Simulation summary

r2SCAN+rVV10 predicts that Sr4N2IBr (R-3m) has a volume of 25.4 Å³ per atom.
r²SCAN gives tetragonal Al2 Ni1 Pd1 (#123) a volume of 13.1 Å³ per atom.
r²SCAN predicts that monoclinic Ir1 La2 Zn2 (#12) has a volume of 24.5 Å³ per atom.
r2SCAN+rVV10 predicts that tetragonal Br6 Cd1 Pb1 Sn1 (#102) has a volume of 34.2 Å³ per atom.
r²SCAN predicts that hexagonal Bi1 Hf1 P1 Zr1 (#187) has a volume of 21.6 Å³ per atom.
r²SCAN gives tetragonal In4 Ir1 Zn1 (#140) a volume of 20.8 Å³ per atom.
r2SCAN+rVV10 gives orthorhombic O4 Rb5 Y1 (#59) a volume of 24.6 Å³ per atom.
r²SCAN predicts that orthorhombic Ge1 Si3 Ti2 (#20) has a volume of 14.4 Å³ per atom.
r²SCAN gives tetragonal Cl1 F5 Rb2 Re1 (#107) a volume of 20.0 Å³ per atom.
r2SCAN+rVV10 predicts that trigonal Ag1 Br6 Te1 Tl1 (#149) has a volume of 34.4 Å³ per atom.
r²SCAN predicts that tetragonal Al2 Cu4 Ti1 Zn1 (#141) has a volume of 13.1 Å³ per atom.
r²SCAN predicts that MnRh6In5 (Cmmm) has a volume of 16.1 Å³ per atom.
r2SCAN+rVV10 predicts that tetragonal Br2 Cs1 Rb1 (#123) has a volume of 44.0 Å³ per atom.
r²SCAN predicts that orthorhombic Ag1 Ca1 La1 Si3 (#69) has a volume of 22.1 Å³ per atom.
r2SCAN+rVV10 predicts that CdSnBi2 (Fm-3m) has a volume of 28.0 Å³ per atom.
r2SCAN+U+rVV10 predicts that trigonal Cl6 Cr1 Cs2 Na1 (#164) has a volume of 28.1 Å³ per atom.
r²SCAN predicts that Ca2Au7Zn2 (C2/m) has a volume of 20.5 Å³ per atom.
r²SCAN predicts that monoclinic La2 Na1 O6 Rh1 (#14) has a volume of 13.2 Å³ per atom.
r2SCAN+rVV10 gives rhombohedral Au1 Rb3 Te2 (#167) a volume of 45.0 Å³ per atom.
r2SCAN+rVV10 predicts that monoclinic K2 Pb1 Se4 Zn2 (#12) has a volume of 27.2 Å³ per atom.
r²SCAN predicts that rhombohedral O12 Pd1 Rb2 Te3 (#166) has a volume of 14.3 Å³ per atom.
r2SCAN+rVV10 predicts that monoclinic C18H16N2S4 (#14) has a volume of 10.2 Å³ per atom.
r²SCAN predicts that monoclinic Au2 La6 O1 (#14) has a volume of 29.6 Å³ per atom.
r2SCAN+rVV10 predicts that tetragonal Br7 Cs2 In1 Sn2 (#139) has a volume of 39.6 Å³ per atom.
r²SCAN gives hexagonal Fe6 Ge6 Zn1 (#191) a volume of 13.9 Å³ per atom.
r2SCAN+rVV10 gives triclinic Au1 Br1 I1 (#2) a volume of 31.4 Å³ per atom.
r2SCAN+U gives tetragonal F1 Ni1 O3 Sr2 (#107) a volume of 13.2 Å³ per atom.
r²SCAN predicts that orthorhombic Ge6 Sc5 Zr5 (#38) has a volume of 19.7 Å³ per atom.
r²SCAN predicts that YZnIn6 (P4/mmm) has a volume of 24.1 Å³ per atom.
r2SCAN+rVV10 predicts that trigonal Bi1 Ca1 Cl6 Fr1 (#149) has a volume of 37.2 Å³ per atom.
r²SCAN gives Ba2Rh5Si4 (Fmmm) a volume of 18.8 Å³ per atom.
r²SCAN gives orthorhombic Ag4 Al3 Ca2 (#64) a volume of 20.1 Å³ per atom.